DFT results

compound  theory  remark  insulator density [g/cm³]  insulator's optical permittivity
a-Y₀.₉B₀.₁O₁.₅ on GaN  r2SCAN  a learned potential made the glass  4.816  3.675
a-Sc₀.₆Zr₀.₄O₁.₇ on SiGe  r2SCAN  a learned potential made the glass; this method failed its lab check  4.376  4.329
a-Hf₀.₉Tb₀.₁O₁.₉₅ on monolayer WSe₂  r2SCAN  a learned potential made the glass; this method failed its lab check  9.005  4.143
a-Ge₀.₈B₀.₂O₁.₉ on GaN  r2SCAN  a learned potential made the glass  3.270  2.429
amorphous HoYO3 on 4H-SiC  r2SCAN  a learned potential made the glass  6.787  3.820
amorphous Hf0.7Ta0.3O2.15 on Ge  r2SCAN  a learned potential made the glass; this method failed its lab check  8.324  4.123
a-Hf₀.₅Ti₀.₅O₁.₇₁N₀.₁₉ on 4H-SiC  r2SCAN  a learned potential made the glass  6.417  4.848
a-Lu₂O₃ on InP  r2SCAN  a learned potential made the glass; this method failed its lab check  9.266  3.665
a-InTaO₄ on GaN  r2SCAN  a learned potential made the glass  7.281  4.135
a-Ge₀.₆Zr₀.₄O₂ on monolayer WS₂  r2SCAN  a learned potential made the glass; this method failed its lab check  4.156  3.186
a-Al₀.₆Ti₀.₄O₁.₇ on GaN  r2SCAN  a learned potential made the glass  3.096  3.406
amorphous Si0.6Ta0.4O1.89N0.21 on GaN  r2SCAN  a learned potential made the glass  4.158  2.852
amorphous Ta2Zr2O9 on InAlAs2  r2SCAN  a learned potential made the glass; this method failed its lab check  6.254  4.120
a-La₀.₈Ba₀.₂O₁.₄ on SiGe  r2SCAN  a learned potential made the glass; this method failed its lab check  5.577  3.886
amorphous AlTaO4 on monolayer WS2  r2SCAN  a learned potential made the glass; this method failed its lab check  5.260  3.216
a-Sm₀.₉Ga₀.₁O₁.₅ on GaN  r2SCAN  a learned potential made the glass  6.917  3.937
a-Si₀.₅Ti₀.₅O₁.₂₂N₀.₅₂ on 4H-SiC  r2SCAN  a learned potential made the glass  2.801  3.777
a-Y₂Zn₂O₅ on 4H-SiC  r2SCAN  a learned potential made the glass  5.144  3.824
amorphous Hf0.8Mg0.2O1.8 on GaN  r2SCAN  a learned potential made the glass  8.253  3.931
a-In₂O₃ on GaN  r2SCAN  a learned potential made the glass  6.756  4.664
a-Ga₀.₆Zr₀.₄O₁.₇ on 4H-SiC  r2SCAN  a learned potential made the glass  5.076  3.842
a-Zr₀.₇Er₀.₃O₁.₈₅ on Si  r2SCAN  a learned potential made the glass; this method failed its lab check  6.297  4.297
a-Si₀.₇Nb₀.₃O₁.₈₄N₀.₂ on 4H-SiC  r2SCAN  a learned potential made the glass  2.828  2.836
amorphous P0.9Ta0.1O2.5 on InP  r2SCAN  a learned potential made the glass; this method failed its lab check  2.256  2.080